{"formula": "ScPd2Cu", "sg": "Fm-3m, cubic", "xc": "r²SCAN", "plasma frequency [eV]": 5.78, "rms Fermi velocity [×10⁵ m/s]": 5.68, "resistivity times mean free path [×10⁻¹⁶ Ω m²]": 8.81}
{"formula": "Gd(SH)3", "sg": "P63/m", "xc": "r²SCAN", "magnetisation [T]": 0.72}
{"formula": "Ca3Ac2Sb3O14", "sg": "C2/m, monoclinic", "xc": "r²SCAN", "states at the Fermi level [per eV per atom]": 0.23}
{"formula": "NiVF6", "sg": "P-1, triclinic", "xc": "r2SCAN+U", "electron mass (at 6° from a) [m_e]": 18, "electron mass (at 8° from [1−1−1]) [m_e]": 49}
{"formula": "BaLa3", "sg": "P4/mmm", "xc": "r²SCAN", "absorption of a small sphere in water (400 to 700 nm) [μm²/μm³]": 20, "absorption of a small sphere in water (700 to 1350 nm) [μm²/μm³]": 4.2}
{"formula": "BaSbO3", "sg": "R-3, rhombohedral", "xc": "r²SCAN", "volume [Å³/atom]": 15.3}
{"formula": "CrNpMoO6", "sg": "P-31c", "xc": "r2SCAN+U", "net moment [μB/atom]": 0.78}
{"formula": "PtSBr2", "sg": "P-1, triclinic", "xc": "r2SCAN+rVV10 shifted to the HSE06 gap", "refractive index at 589 nm (at 28° from a)": 2.51, "refractive index at 589 nm (at 8° from b)": 2.90, "refractive index at 589 nm (at 39° from c)": 3.33}
{"formula": "TlGaO2", "sg": "Ima2, orthorhombic", "xc": "r2SCAN shifted to the HSE06 gap", "refractive index at 589 nm (along a)": 2.26, "refractive index at 589 nm (along b)": 2.36, "refractive index at 589 nm (along c)": 2.46}
{"formula": "La2Pd5", "sg": "Cccm, orthorhombic", "xc": "r²SCAN", "unscreened plasma energy of free electrons [eV]": 2.68, "least unscreened plasma energy over polarisations [eV]": 1.97, "lowest plasmon [eV]": 9.93, "sunlight absorbed by an opaque piece [%]": 48, "daylight through a 10 nm film [%]": 29, "width of hyperbolic range [eV]": 0.00}
{"formula": "Ba2Au5Al5", "sg": "Amm2, orthorhombic", "xc": "r²SCAN", "nearest neighbours (Au–Al) [Å]": 2.55, "nearest neighbours (Ba–Au) [Å]": 3.39}
{"formula": "defect chalcopyrite HgGa2Se4", "xc": "r2SCAN+rVV10", "mean Bader charge (Hg) [e]": 0.42, "mean Bader charge (Ga) [e]": 1.07, "mean Bader charge (Se) [e]": -0.64}
{"formula": "La2Pd3Ga4Sn", "sg": "P-4m2, tetragonal", "xc": "r²SCAN", "permittivity at 633 nm (ε1)": -3.1, "permittivity at 633 nm (ε2)": 19}
{"formula": "CuGa6Sb7Te8Cl24", "sg": "P-1, triclinic", "xc": "r2SCAN+rVV10", "electrons per atom (filled shells, Cu 3d)": 9.8, "band centre from the valence band top (filled shells, Cu 3d) [eV]": -0.47, "electrons per atom (filled shells, Ga 4s)": 0.9, "band centre from the valence band top (filled shells, Ga 4s) [eV]": -9.46, "electrons per atom (filled shells, Ga 4p)": 1.5, "electrons per atom (filled shells, Sb 5s)": 1.9}
{"formula": "Fr2NaNdBr6", "sg": "Fm-3m, cubic", "xc": "r2SCAN+rVV10", "nearest neighbours (Na–Br) [Å]": 2.85, "nearest neighbours (Nd–Br) [Å]": 2.86, "nearest neighbours (Fr–Br) [Å]": 4.04}
{"formula": "RbTlHfSe3", "sg": "P21/m", "xc": "r2SCAN+rVV10", "mean Bader basin volume (Rb) [Å³]": 27.8, "mean Bader basin volume (Tl) [Å³]": 32.1, "mean Bader basin volume (Hf) [Å³]": 13.7, "mean Bader basin volume (Se) [Å³]": 33.7}
{"formula": "Cu4AuSb", "sg": "F-43m, cubic", "xc": "r²SCAN", "mean Bader charge (Cu) [e]": 0.02, "mean Bader charge (Au) [e]": -0.41, "mean Bader charge (Sb) [e]": 0.31}
{"formula": "Ti2GaSi3", "sg": "Amm2, orthorhombic", "xc": "r²SCAN", "permittivity at 633 nm (ε1)": 10, "permittivity at 633 nm (ε2)": 22}
{"formula": "Rb2CrSnCl6", "sg": "C2/m, monoclinic", "xc": "r2SCAN+U+rVV10", "energy above hull [meV/atom]": 47, "density [g/cm³]": 3.24, "formation energy with spin-orbit coupling [eV/atom]": -1.648}
{"formula": "Cr(SO4)F", "sg": "C2/c, monoclinic", "xc": "r2SCAN+U", "bulk modulus [GPa]": 74}
{"formula": "CeRuSi", "sg": "P4/nmm", "xc": "r²SCAN", "electrons per atom (filled shells, Si 3p)": 2.7, "band centre from the Fermi level (filled shells, Si 3p) [eV]": -3.12}
{"formula": "Y5Ge3S", "sg": "P63/mcm, hexagonal", "xc": "r²SCAN", "states at the Fermi level per eV per atom of its element (Y 4d)": 0.69, "states at the Fermi level per eV per atom of its element (Ge 4s)": 0.007, "states at the Fermi level per eV per atom of its element (Ge 4p)": 0.072, "states at the Fermi level per eV per atom of its element (S 3p)": 0.039}
{"formula": "ScNpO3", "sg": "Pnma, orthorhombic", "xc": "r2SCAN+U", "field gradient Vzz (Sc) [×10²¹ V/m²]": 0.96, "field gradient's asymmetry (Sc)": 0.44, "quadrupole coupling size (Sc) [MHz]": 5.10, "highest NQR line (Sc) [MHz]": 1.07}
{"formula": "ScZr2B6", "sg": "P6/mmm, hexagonal", "xc": "r²SCAN", "nearest neighbours (B–B) [Å]": 1.82, "nearest neighbours (Sc–B) [Å]": 2.54, "nearest neighbours (Zr–B) [Å]": 2.54}